Simulation summary

migration of gallium in the plane of the coincidence interface between Rh(111) and the Ti-terminated (111) face of TiN, near-coincidence 16:13 cell, rotated through 13.9°, TiN layer under -0.4% and -0.4% in-plane strain by RPBE (remark: the same calculation in r2SCAN missed its lab check; an idealized interface; metastable, as the host can rebuild around the defect) => ΔE(Ga_Rh–V_Rh) vs. the lowest-energy Ga configuration there 1.28 eV